Simulation summary

HSE06 on r²SCAN geometries predicts that an O atom (bonded to 1 Ga and 2 Zn; 3.18 Å from the defect) at interstitial H (charge -1; as a hydroxyl; nearest metals Zn at 2.4 Å, Zn at 2.4 Å, Zn at 2.6 Å, Zn at 2.7 Å and Zn at 3.2 Å) in amorphous gallium-zinc oxide (1:1 Ga:Zn) (remark: such values missed their lab check; a learned potential made the glass; metals trap two of the electrons; includes a lasting rearrangement of the glass) has a quadrupole coupling C_Q of ¹⁷O of 5.16 MHz.
HSE06 on r²SCAN geometries gives an O atom (bonded to 3 In; to 4 In without the defect; 3.72 Å from the defect) at interstitial H (charge -1; as a hydroxyl; nearest metals In at 2.4 Å, In at 2.7 Å, In at 2.8 Å, In at 2.8 Å and Zn at 3.2 Å) in amorphous indium-zinc oxide (5:1 In:Zn) (remark: such values missed their lab check; a learned potential made the glass; it may ionize in a larger cell; metals trap two of the electrons, and in HSE06 such forms are almost never as stable as charge +1; includes a lasting rearrangement of the glass) a quadrupole coupling C_Q of ¹⁷O of 4.76 MHz.
LAK on r²SCAN geometries predicts that an O atom (bonded to 2 In and 2 Zn; 3.63 Å from the defect) at interstitial H (charge -1; as a hydroxyl; nearest metals In at 2.4 Å, In at 2.5 Å, In at 2.6 Å, Zn at 2.6 Å and In at 2.9 Å) in amorphous indium-zinc oxide (2:1 In:Zn) (remark: such values missed their lab check; a learned potential made the glass; the structure isn't a minimum in HSE06; it may ionize in a larger cell; metals trap two of the electrons, and in HSE06 such forms are almost never as stable as charge +1; includes a lasting rearrangement of the glass) has a quadrupole coupling C_Q of ¹⁷O of -2.05 MHz.
r2SCAN meta-GGA predicts that an O atom (bonded to 3 Ga; 2.83 Å from the defect) at an O vacancy holding two H (charge +2; as one H on metal and a hydroxyl; the missing O was bonded to 3 Ga; nearest metals Ga at 1.9 Å, Ga at 1.9 Å, Ga at 3.1 Å, Ga at 3.8 Å and Ga at 3.9 Å) in amorphous indium-gallium oxide (1:5 In:Ga) (remark: such values missed their lab check; a learned potential made the glass) has a quadrupole coupling C_Q of ¹⁷O of 3.82 MHz and a field-gradient asymmetry η of 0.58.